amorphous In-Ga oxide (In:Ga = 1:2), In atom (bonded to 5 O at 2.03 to 2.31 Å), defect-free, quenched sample 8 by HSE06 on r²SCAN geometries (remark: such values missed their lab check, which had only other elements; a learned potential made the glass; the sign means little, as η is near 1) → C_Q(¹¹⁵In) -194 MHz
a-InGaZnO (In:Ga:Zn = 2:1:3), In atom (bonded to 5 O; to 6 O without the defect; 2.34 Å from the defect) at an O vacancy (charge 0; the missing O was bonded to 3 In and 1 Zn; nearest metals In at 2.2 Å, In at 2.3 Å, Zn at 2.4 Å, Zn at 3.2 Å and Zn at 3.2 Å) by LAK on r²SCAN geometries (remark: such values missed their lab check, which had only other elements; a learned potential made the glass; it may ionize in a larger cell; includes a lasting rearrangement of the glass) → C_Q(¹¹⁵In) -236 MHz
amorphous In-Ga oxide (In:Ga = 2:1), In atom (bonded to 6 O; 3.87 Å from the defect) at an O vacancy holding one H (charge -1; as H on metal; the missing O was bonded to 2 In and 2 Ga; nearest metals In at 1.6 Å, In at 2.0 Å, Ga at 2.2 Å, Ga at 3.0 Å and Ga at 3.3 Å) by LAK on r²SCAN geometries (remark: such values missed their lab check, which had only other elements; a learned potential made the glass; it may ionize in a larger cell; metals trap two of the electrons, and in HSE06 such forms are almost never as stable as charge +1; includes a lasting rearrangement of the glass) → C_Q(¹¹⁵In) 216 MHz
amorphous ternary oxide containing indium and zinc in a mole ratio of 5 to 1, In atom (bonded to 5 O; 2.83 Å from the defect) at interstitial H (charge +1; as a hydroxyl; nearest metals Zn at 2.4 Å, In at 2.6 Å, Zn at 2.7 Å, In at 2.7 Å and In at 2.8 Å) by r²SCAN (remark: such values missed their lab check, which had only other elements; a learned potential made the glass) → C_Q(¹¹⁵In) 299 MHz, electric field gradient asymmetry parameter 0.45
a-InGaZnO (In:Ga:Zn = 5:1:6), In atom (bonded to 5 O; 3.14 Å from the defect) at interstitial H (charge -1; as H on metal; nearest metals Zn at 1.7 Å, Zn at 1.8 Å, Zn at 2.9 Å, Zn at 2.9 Å and In at 3.1 Å) by LAK on r²SCAN geometries (remark: such values missed their lab check, which had only other elements; a learned potential made the glass; usually not the lowest form at this charge) → C_Q(¹¹⁵In) 197 MHz
amorphous ternary oxide containing indium and zinc in a mole ratio of 1 to 2, In atom (bonded to 6 O at 2.13 to 2.47 Å), quenched structure 7, no defects by r²SCAN (remark: such values missed their lab check, which had only other elements; a learned potential made the glass) → C_Q(¹¹⁵In) 231 MHz, electric field gradient asymmetry parameter 0.37
amorphous ternary oxide containing indium and zinc in a mole ratio of 1 to 5, In atom (bonded to 4 O; 3.93 Å from the defect) at an O vacancy (charge +2; the missing O was bonded to 2 In and 2 Zn; nearest metals In at 2.4 Å, In at 2.5 Å, Zn at 2.6 Å, Zn at 2.6 Å and Zn at 3.4 Å) by LAK on r²SCAN geometries (remark: such values missed their lab check, which had only other elements; a learned potential made the glass) → C_Q(¹¹⁵In) -225 MHz
a-InGaZnO (In:Ga:Zn = 3:1:2), In atom (bonded to 6 O; 2.83 Å from the defect) at interstitial H (charge -1; as H on metal; nearest metals Zn at 1.7 Å, In at 1.8 Å, In at 2.8 Å, In at 2.8 Å and Ga at 3.4 Å) by r²SCAN (remark: such values missed their lab check, which had only other elements; a learned potential made the glass; usually not the lowest form at this charge) → C_Q(¹¹⁵In) -210 MHz, electric field gradient asymmetry parameter 0.45
a-InGaZnO (In:Ga:Zn = 1:3:2), In atom (bonded to 5 O; 2.63 Å from the defect) at interstitial H (charge +1; as a hydroxyl; nearest metals Ga at 2.4 Å, In at 2.6 Å, Ga at 2.7 Å, Zn at 2.9 Å and Ga at 3.2 Å) by r²SCAN (remark: such values missed their lab check, which had only other elements; a learned potential made the glass) → C_Q(¹¹⁵In) -347 MHz, electric field gradient asymmetry parameter 0.04
amorphous ternary oxide containing indium and gallium in a mole ratio of 1 to 1, In atom (bonded to 5 O; to 4 O without the defect; 2.72 Å from the defect) at interstitial H (charge -1; as a hydroxyl; nearest metals Ga at 2.6 Å, In at 2.7 Å, In at 2.9 Å, In at 2.9 Å and Ga at 2.9 Å) by HSE06 on r²SCAN geometries (remark: such values missed their lab check, which had only other elements; a learned potential made the glass; metals trap two of the electrons, and in HSE06 such forms are almost never as stable as charge +1) → C_Q(¹¹⁵In) 333 MHz
amorphous-phase In2O3, In atom (bonded to 4 O; to 5 O without the defect; 3.61 Å from the defect) at an O vacancy holding one H (charge -1; as H on metal; the missing O was bonded to 3 In; nearest metals In at 1.7 Å, In at 1.9 Å, In at 2.2 Å, In at 3.3 Å and In at 3.7 Å) by LAK on r²SCAN geometries (remark: such values missed their lab check, which had only other elements; a learned potential made the glass; the structure isn't a minimum in HSE06; it may ionize in a larger cell; metals trap two of the electrons, and in HSE06 such forms are almost never as stable as charge +1) → C_Q(¹¹⁵In) -321 MHz
a-InGaZnO (In:Ga:Zn = 1:1:2), In atom (bonded to 5 O; 2.78 Å from the defect) at interstitial H (charge +1; as a hydroxyl; nearest metals Zn at 2.4 Å, Zn at 2.6 Å, Ga at 2.6 Å, In at 2.8 Å and Ga at 2.8 Å) by HSE06 on r²SCAN geometries (remark: such values missed their lab check, which had only other elements; a learned potential made the glass) → C_Q(¹¹⁵In) -214 MHz